First-principles data

[r2SCAN] Hf6O (R-3), (2-1-13) surface plane: surface energy per unit area = 2.13 J/m²
[PBEsol] Sc2O (C2/c): mean atomic volume = 15.1 Å^3/atom
[r2SCAN+rVV10] TlAlTe2 (I4/mcm): crystal density = 6.52 g/cm3, formation energy with respect to competing phases = -93 meV atom⁻¹, cohesive energy of the solid = 3.33 eV per atom
[r2SCAN] Ba2Be2ZrO6 (R-3m): formation enthalpy = -3.21 eV per atom
[r2SCAN] WMo2Tc3Al (P4/nmm): elastic shear modulus = 124 GPa, Young's modulus (Y) = 321 GPa
[r2SCAN] OsSi2 (Cmce), (110) surface: surface energy per unit area = 1.68 J/m²
[r2SCAN+rVV10] Ge3SiTe6 (P1): formation enthalpy = -0.06 eV per atom
[r2SCAN] CuZn3InS5 (P1): elastic shear modulus = 32 GPa, Young's modulus (Y) = 84 GPa
[r2SCAN+rVV10] Re2C (P63/mmc), (20-21) surface plane: surface energy per unit area = 3.34 J/m²
[r2SCAN] Li4CuZnSi2 (P-6m2): elastic shear modulus = 43 GPa, Young's modulus (Y) = 101 GPa
[HSE06] Be2GeO4 (I-42d): calculated minimum vertical gap between the valence and conduction bands = 5.93 eV
[Boltzmann equation in r2SCAN+rVV10] ordered CsSn0.5Ge0.5Te2 (P21/c), temperature: 300: direction-averaged lattice contribution to the thermal conductivity at 300 K from Boltzmann transport theory at the r2SCAN level = 0.20 W m⁻¹ K⁻¹, worst-direction phonon thermal conductivity k_ph at 300 K (Boltzmann transport, r2SCAN) = 0.20 W m⁻¹ K⁻¹, max-to-min anisotropy ratio of the phonon thermal conductivity at 300 K from r²SCAN BTE calculations = 1.08, mean phonon Γ/ω (r2SCAN+vdW, 300 K) = 5.6 %, off-diagonal share of the phonon thermal conductivity at 300 K (r2SCAN including dispersion interactions) = 55 %
[r2SCAN with the coupling to phonons] Ti2Pt15Sn3 (R-3m): γ (r2SCAN) = 14.13 mJ/(mol K²)
[r2SCAN] NaLi2Zr3Se4S2 (Fddd): median-to-maximum ratio of the plasma frequencies along the three principal axes = 0.97, solar absorptance of a flat surface = 62 %, luminous transmittance in daylight (200 nm film) = 3 %, plasmonic quality factor −ε_1/ε_2 at 555 nm = 0.00, power reflection coefficient at 555 nm = 19 %, absolute reflectance anisotropy between polarizations at 555 nm = 2 points
[linear response in r2SCAN] Cu2Ge (Pnma): electron-phonon interaction constant λ = 0.58
[r2SCAN+rVV10] In3Sn (Pm-3m): crystal density = 7.40 g/cm3, cohesive energy of the solid = 2.80 eV per atom, total density of states (TDOS) at E_F = 0.46 per eV per atom